PET-MAD-S 1.6+D3(BJ) (machine-learned potential) predicts that CsRb₂Ir₃S₆ in Cm (biaxial ε_∥ = +1%, (001) plane) has a lowest zone-center optical phonon frequency (negative if imaginary) of 72.70 cm-1. DFT-HSE06 gives Ti₄CO in P2/m a lowest zone-center optical phonon frequency (negative if imaginary) of 180.0 cm-1. DFT-PBEsol predicts that Y₂ZnSnN₄ in Pm has a lowest zone-center optical phonon frequency (negative if imaginary) of 57.93 cm-1. DFT-PBEsol predicts that VRuCoSi₃ in R3m (biaxial ε_∥ = -2%, (0001) plane) has a lowest zone-center optical phonon frequency (negative if imaginary) of 162.9 cm-1.